Simulation summary

MACE-MPA-0 (machine-learned potential) predicts that InGaY4N6 [Cm] has a volume of 16 Å³/atom.
PBEsol predicts that In$_2$ScAsS$_3$ [Cm] has a volume of 28 Å³/atom.
PET-MAD-S 1.6+D3(BJ) (machine-learned potential) predicts that SrCoO6Br [P312] (+1% uniaxial strain along [0001]) has a volume of 12 Å³/atom.
Stillinger-Weber (force field) predicts that ordered Cd$_{0.5}$Zn$_{0.5}$Se$_{0.5}$Te$_{0.5}$ [I2$_1$2$_1$2$_1$] (at 4 GPa) has a volume of 26 Å³/atom.
SOGGA11 predicts that ordered InAs$_{0.5}$Sb$_{0.5}$ [R$\bar{3}$m] has a volume of 26 Å³/atom.
r2SCAN gives ordered Ga$_{0.4}$Al$_{0.2}$In$_{0.4}$Sb [R3m] a volume of 31 Å³/atom.
r2SCAN gives Sr$_2$ZnO$_3$ [Immm] a volume of 15 Å³/atom.
HSE06 predicts that CsRbK2Cl4 [P2/m] has a volume of 36 Å³/atom.